Simulation summary

* substitutional Si–S vacancy complex, with Si at the W site, in freestanding monolayer 2H-WS2: r2SCAN+rVV10 (remark: such values missed their lab check) ε(+/0) − Ev 0.13 eV, Ec − ε(+/0) 1.85 eV, Fermi-level position of the +1/0 charge-state transition, with the vacuum level as zero -5.83 eV, ε(0/−) − Ev 1.39 eV, Ec − ε(0/−) 0.58 eV, Fermi-level position of the 0/-1 charge-state transition, with the vacuum level as zero -4.56 eV
* amorphous As2Se3, reaction As-As + H2 → As-H + H-As of one molecule with one As-As bond, at one 2.54 Å bond picked for a low product, with the attacked As bonded to 2 Se and 1 As, and the leaving As to 2 Se and 1 As at angles of 84° and 114° to the bond: PBE0-D3(BJ) on r2SCAN+rVV10 geometries (remark: barely checked against measurements; a learned potential made the glass; probably about 0.2 eV too low, to judge by coupled cluster on molecules; a higher saddle may lie on the way) ETS (vs. free gas + empty glass) 2.05 eV, ΔE‡ relative to the molecule's lowest minimum beside the bond 2.05 eV
* pristine Rh(111), band of the skeletal bend at C bonded to Ni, O and Rh (mixed with the antisymmetric Ni-C stretch of C bonded to Ni, O and Rh; the lower in wavenumber of 2 such; one mode per cell) at the reacting site after the step Ni(CO)4 → Ni(CO)3* + CO*, in-plane cell area of 1.0 nm²: rev-vdW-DF2 (remark: not checked against measurements; the product may have lower forms) out-of-plane IR intensity per cell 0.0 km/mol
* C diffusion along the (11-24)[1-100] symmetric tilt grain boundary in hcp Ru: PBEsol (remark: the same calculation in r2SCAN missed its lab check) activation energy for migration of interstitial C along [1-100] 1.82 eV, activation energy for migration of interstitial C along [22-4-3] 1.47 eV
* a shorted capacitor of polar (Pca21) HfO2 (001) between W(110) electrodes, 8 cation planes thick, bcc W strained to fit the film, abrupt single-domain model, polarization counted from cubic fluorite, with 1/2 H added for each outermost cation at its top interface, polarized away from the top interface: r2SCAN+rVV10 (remark: the same calculation in HSE06 missed its lab check) electron Schottky barrier height with polarization pointing away from the interface 2.03 eV, n-type Schottky barrier with polarisation pointing towards the interface 2.35 eV, p-type SBH (polarization away from the interface) 2.94 eV, Φp (P pointing toward the interface) 2.63 eV
* surface reaction CH3N(CH2)CH2CH(CH3)O* → CH3NCH2CH(CH3)O* + CH2* on θ-phase CuAl2(101) (Al/Cu termination): optB88-vdW//rev-vdW-DF2 (remark: not checked against measurements; the surface itself rearranges) reaction energy with each species adsorbed separately -0.31 eV
* a single Ir adatom on bare monoclinic ZrO2(-111), unreacted with the surface: HSE06+D3(BJ)//r2SCAN+rVV10 (remark: the same calculation in r2SCAN+rVV10 missed its lab check; rests on an intact structure that is metastable against reacting with the surface) adatom adsorption energy vs. free atom, sign chosen so that positive means bound 2.83 eV
* R-type (parallel) bilayer GaS with the stacking sequence AbbA BccB, at 4 GPa vertical pressure, sites listed from the bottom up, capitals for anions: HSE06-D3(BJ) on r2SCAN+rVV10 geometries (remark: not checked against measurements) electrostatic potential difference (vacuum above minus vacuum below) -21.4 mV